First-principles data

Calculations on orthorhombic AuInSn (space group Pnma) with DFT-r2SCAN yield a number of electrons in occupied 5s states per Sn atom of 1.6, a normalized first moment of the occupied Sn 5s projected density of states about E_F of -7.14 eV, a number of electrons in occupied 5p states per Sn atom of 2.5 and a normalized first moment of the occupied Sn 5p projected density of states about E_F of -3.58 eV.
With DFT-r2SCAN, we obtain for CaYCuSi3 (space group Fmmm) a number of electrons in occupied 4d states per Y atom of 2.2, a normalized first moment of the occupied Y 4d projected density of states about E_F of -2.43 eV, a number of electrons in occupied 3d states per Cu atom of 9.7, a normalized first moment of the occupied Cu 3d projected density of states about E_F of -3.91 eV, a number of electrons in occupied 3p states per Si atom of 3.3 and a normalized first moment of the occupied Si 3p projected density of states about E_F of -3.34 eV.
Calculations on monoclinic Tl3Bi2InTe6 (space group C2/m) with r2SCAN+rVV10 yield a number of electrons in occupied 5s states per In atom of 1.1, an indium 5s band centre (filled states only, valence band top at zero) of -5.95 eV, a number of electrons in occupied 5p states per In atom of 1.8, a number of electrons in occupied 5s states per Te atom of 1.8, a tellurium 5s band centre (filled states only, valence band top at zero) of -10.98 eV and a number of electrons in occupied 5p states per Te atom of 4.3.
With r2SCAN+rVV10, we obtain for orthorhombic PbS2O3 (space group Pbca) a number of electrons in occupied 2p states per O atom of 4.8 and an oxygen 2p band centre (filled states only, valence band top at zero) of -3.67 eV.
Calculations on tetragonal YSn3 (space group I4/mmm) with DFT-r2SCAN yield a number of electrons in occupied 4d states per Y atom of 2.3, a normalized first moment of the occupied Y 4d projected density of states about E_F of -2.52 eV, a number of electrons in occupied 5s states per Sn atom of 1.5, a normalized first moment of the occupied Sn 5s projected density of states about E_F of -7.05 eV, a number of electrons in occupied 5p states per Sn atom of 2.5 and a normalized first moment of the occupied Sn 5p projected density of states about E_F of -3.06 eV.
Calculations on monoclinic Mg2PSe (space group Cm) with DFT-r2SCAN yield a number of electrons in occupied 3p states per P atom of 4.5, a phosphorus 3p band centre (filled states only, valence band top at zero) of -2.48 eV, a number of electrons in occupied 4p states per Se atom of 5.4 and a selenium 4p band centre (filled states only, valence band top at zero) of -2.89 eV.
With r2SCAN+rVV10, we obtain for cubic Cs2LaGaCl6 (space group Fm-3m) a number of electrons in occupied 5p states per Cs atom of 6.0, a cesium 5p band centre (filled states only, valence band top at zero) of -8.25 eV, a number of electrons in occupied 5d states per La atom of 1.7, a number of electrons in occupied 4f states per La atom of 0.2, a lanthanum 4f band centre (filled states only, valence band top at zero) of -2.55 eV and a number of electrons in occupied 4s states per Ga atom of 1.9.
Calculations on Ti5Ga2C3 (space group R-3m) with DFT-r2SCAN yield a number of electrons in occupied 3d states per Ti atom of 2.8, a normalized first moment of the occupied Ti 3d projected density of states about E_F of -2.48 eV, a number of electrons in occupied 4s states per Ga atom of 1.2, a normalized first moment of the occupied Ga 4s projected density of states about E_F of -5.81 eV, a number of electrons in occupied 4p states per Ga atom of 2.3 and a normalized first moment of the occupied Ga 4p projected density of states about E_F of -2.43 eV.
Calculations on rhombohedral Sc4CuGa3 (space group R-3m) with DFT-r2SCAN yield a number of electrons in occupied 4p states per Ga atom of 2.6 and a normalized first moment of the occupied Ga 4p projected density of states about E_F of -2.46 eV.
With DFT-r2SCAN, we obtain for Fr2TlYbF6 (space group Fm-3m) a number of electrons in occupied 6s states per Tl atom of 1.8, a thallium 6s band centre (filled states only, valence band top at zero) of -2.48 eV, a number of electrons in occupied 6p states per Tl atom of 0.5, a thallium 6p band centre (filled states only, valence band top at zero) of -4.22 eV, a number of electrons in occupied 5d states per Yb atom of 1.1 and an ytterbium 5d band centre (filled states only, valence band top at zero) of -3.90 eV.
Calculations on Y2IrCu2 (space group C2/m) with DFT-r2SCAN yield a number of electrons in occupied 4d states per Y atom of 2.1, a normalized first moment of the occupied Y 4d projected density of states about E_F of -2.37 eV, a number of electrons in occupied 5d states per Ir atom of 8.3, a normalized first moment of the occupied Ir 5d projected density of states about E_F of -2.56 eV, a number of electrons in occupied 3d states per Cu atom of 9.7 and a normalized first moment of the occupied Cu 3d projected density of states about E_F of -3.12 eV.
Calculations on monoclinic CsRbSiTe2S (space group C2/m) with r2SCAN+rVV10 yield a number of electrons in occupied 5p states per Cs atom of 6.0, a cesium 5p band centre (filled states only, valence band top at zero) of -8.13 eV, a number of electrons in occupied 4p states per Rb atom of 6.0, a rubidium 4p band centre (filled states only, valence band top at zero) of -10.92 eV, a number of electrons in occupied 3p states per Si atom of 2.3 and a number of electrons in occupied 5s states per Te atom of 1.8.
Calculations on tetragonal Y2Si3O3N4 (space group P-421m) with DFT-r2SCAN yield a number of electrons in occupied 2p states per N atom of 4.5 and a nitrogen 2p band centre (filled states only, valence band top at zero) of -2.51 eV.
Calculations on monoclinic C6H8N2O (space group P21/c) with r2SCAN+rVV10 yield a number of electrons in occupied 2p states per N atom of 3.9 and a nitrogen 2p band centre (filled states only, valence band top at zero) of -4.47 eV.
With DFT-r2SCAN, we obtain for Sr4Zn2GaSi5 (space group P-6m2) a number of electrons in occupied 3d states per Zn atom of 10, a normalized first moment of the occupied Zn 3d projected density of states about E_F of -7.50 eV, a number of electrons in occupied 4s states per Ga atom of 1.1, a normalized first moment of the occupied Ga 4s projected density of states about E_F of -7.69 eV, a number of electrons in occupied 4p states per Ga atom of 2.7 and a normalized first moment of the occupied Ga 4p projected density of states about E_F of -3.25 eV.
Calculations on NiCo2Se6 (space group C2/m) with r2SCAN+rVV10 yield a number of electrons in occupied 3d states per Ni atom of 8.6, a normalized first moment of the occupied Ni 3d projected density of states about E_F of -2.64 eV, a number of electrons in occupied 3d states per Co atom of 7.7, a normalized first moment of the occupied Co 3d projected density of states about E_F of -1.68 eV, a number of electrons in occupied 4p states per Se atom of 4.3 and a normalized first moment of the occupied Se 4p projected density of states about E_F of -3.54 eV.
With r2SCAN+rVV10, we obtain for triclinic C5H16N2O11S2U (space group P-1) a number of electrons in occupied 3p states per S atom of 1.2 and a sulfur 3p band centre (filled states only, valence band top at zero) of -5.87 eV.
With r2SCAN+rVV10, we obtain for monoclinic Nb2PdS6 (space group C2/m) a number of electrons in occupied 4d states per Pd atom of 8.8, a normalized first moment of the occupied Pd 4d projected density of states about E_F of -3.49 eV, a number of electrons in occupied 4d states per Nb atom of 3.8, a number of electrons in occupied 3p states per S atom of 4.4 and a normalized first moment of the occupied S 3p projected density of states about E_F of -3.32 eV.
Calculations on PbCu2(SeO3)3 (space group P-1) with r2SCAN+U yield a number of electrons in occupied 4p states per Se atom of 2.1, a selenium 4p band centre (filled states only, valence band top at zero) of -4.91 eV, a number of electrons in occupied 2p states per O atom of 4.9 and an oxygen 2p band centre (filled states only, valence band top at zero) of -2.96 eV.
With DFT-r2SCAN, we obtain for monoclinic Y2Sc (space group C2/m) a number of electrons in occupied 4d states per Y atom of 2.1, a normalized first moment of the occupied Y 4d projected density of states about E_F of -0.98 eV, a number of electrons in occupied 3d states per Sc atom of 1.7 and a normalized first moment of the occupied Sc 3d projected density of states about E_F of -0.76 eV.
With DFT-r2SCAN, we obtain for GdRu2Al10 (space group Cmcm) a number of electrons in occupied 3p states per Al atom of 2.1 and a normalized first moment of the occupied Al 3p projected density of states about E_F of -3.94 eV.
Calculations on MgRu2Sb (space group Fm-3m) with DFT-r2SCAN yield a number of electrons in occupied 4d states per Ru atom of 7.9, a normalized first moment of the occupied Ru 4d projected density of states about E_F of -1.94 eV, a number of electrons in occupied 5s states per Sb atom of 1.4, a normalized first moment of the occupied Sb 5s projected density of states about E_F of -10.72 eV, a number of electrons in occupied 5p states per Sb atom of 3.3 and a normalized first moment of the occupied Sb 5p projected density of states about E_F of -4.73 eV.
Calculations on triclinic C12H15ClN4O3 (space group P-1) with r2SCAN+rVV10 yield a number of electrons in occupied 2p states per N atom of 3.6, a nitrogen 2p band centre (filled states only, valence band top at zero) of -5.82 eV, a number of electrons in occupied 3p states per Cl atom of 5.7 and a chlorine 3p band centre (filled states only, valence band top at zero) of -0.95 eV.
With DFT-r2SCAN, we obtain for monoclinic AuZn5Ga2 (space group Cm) a number of electrons in occupied 4p states per Ga atom of 3.0 and a normalized first moment of the occupied Ga 4p projected density of states about E_F of -3.77 eV.